Simulation summary

- Ag3Al in C2/c, neutral silver vacancy (V_Ag) (next to 9 Ag and 3 Al), Ag-rich limit, 32-atom supercell: r²SCAN+D4 E_form 0.8 eV
- Cu2ZnSiTe2Se2 in P1: PBEsol formation energy referenced to the P1 phases of Cu2ZnSiTe4 and Cu2ZnSiSe4 12.01 meV per atom